Calculated properties

crystal  symmetry  case  theory  remark  surface formation energy [J/m^2]
Ca2N  R-3m  (11-20)-oriented surface, 5.3 Å thick film  DFT (LDA)  doubtful: it includes the strain energy of another functional's geometry  1.00
CaMgGe  F-43m  (110)-oriented surface, 14.4 Å thick film  PET-OMat-S (machine-learned potential)  -  0.67
B2 PdAl  -  (110)-oriented surface, 6.5 Å thick film  LDA (VWN)  doubtful: it includes the strain energy of another functional's geometry  1.53
NiPt  R-3m  (11-20)-oriented surface, 6.7 Å thick film  DFT-PBEsol  -  2.37